Crystal  Space group  Case  Theory  Magnetic moment [μ_B/atom]
FePdNi2  R3m  -3% [0001] uniaxial strain, lateral dimensions fixed  WC  1.08
Mn4TiSnO8  I-4m2  -  DFT-r2SCAN  0.00
LaMnZn2  P4/mmm  uniaxially strained by -3% along [100]  DFT (LDA)  0.78
CoAg2Al2  R-3m  FM ordering  DFT-PBE  0.10